Simulation summary

| crystal | case | method | remark | shortest Cu–Cu bond length [angstrom] | largest bond length d(Cu–Cu) [angstrom] | smallest r(Cu–F) to the adsorbed species [angstrom] | longest Cu–F(ads) bond length [angstrom] |
|---|---|---|---|---|---|---|---|
| clean Cu(111) | surface Cu atom (bonded to 9 Cu, and to 2 F of the adsorbate; 0.1 Å above the adsorbate-free surface's top heavy atom) beside reacted F2 (split into 2 × F (on Cu)), areal coverage of 1.14 per square nanometer | r2SCAN+rVV10 | other products may be lower | 2.49 | 2.67 | 2.11 | 2.16 |